DFT results

## HfSnSSe₃ (Pm, monoclinic), 2D sheet, 2 layers
r2SCAN+rVV10 results
remark: doubtful: the gap is so narrow that the bands may be crossed or inverted
calculated band gap: 0.0 eV

## MgPb₂Se₃ (P3̄m1, trigonal), neutral Pb-on-Se antisite (site 4 of 4), 48-atom cell
DD-r2SCANH results
remark: doubtful: the moment doesn't fit the electron count, so bands are partly filled on this k-mesh
net magnetic moment of the simulation cell (spin only): 2.5 Bohr magnetons
largest local magnetic moment (spin contribution): 0.706 Bohr magnetons

## MoPb₃O₈ (Immm, orthorhombic)
PBEsol results
E_form: -1.3 eV atom⁻¹

## PdSbF₆(001) (Fm3̄m, cubic), 8.3 Å film
r2SCAN results
mean NN distance: 1.957 angstrom
film thickness measured between the outermost atomic centers: 8.204 angstrom
shortest interatomic contact: 1.868 angstrom

## Fe₈Ni₂In₃Ga (Pm, monoclinic)
PBEsol results
density of states within about 0.4 eV of the Fermi energy: 0.610 states/eV per atom
electron spin polarization in an energy window around EF: -11.15 %
largest local magnetic moment (spin contribution): 2.434 Bohr magnetons
enthalpy of mixing ΔH_mix from the R3̄m end members Fe₄NiGa₂ and Fe₄NiIn₂: 12.29 meV per atom

## Cu5Si10Ge2P13 (Cm), far pair
LDA results
remark: doubtful: it includes the strain energy of another functional's geometry
pair binding energy (negative = bound): -0.308 eV

## YGa₄Al (Pmma, orthorhombic), neutral Al-on-Ga antisite (next to 1 Al, 8 Ga and 3 Y), 48-atom cell
PBEsol results
density of states within about 0.4 eV of the Fermi energy: 0.366 states/eV per atom

## Sc₅Ga₂Te (Fmmm, orthorhombic)
r2SCAN results
density of states within about 0.4 eV of the Fermi energy: 1.090 states/eV per atom

## MgTe2 (Pnnm)
HSE12 results
calculated largest Eg near the Fermi energy: 1.738 eV
calculated energy separation between the highest filled and lowest empty states: 1.738 eV

## CrFe5Al4 (P4/mmm), (101) surface, 11.0 Å film
PBEsol results
remark: doubtful
E_vac − EF: 4.1 eV

## SrHf₂N₃ (C2/m, monoclinic), P replacing N (4-fold site), 1 in 15
PBEsol results
substitution energy: 2.8 eV

## CuNbO₃(010) (P1̄, triclinic), 18.0 Å film
r2SCAN results
conduction band minimum below the vacuum level: 4.0 eV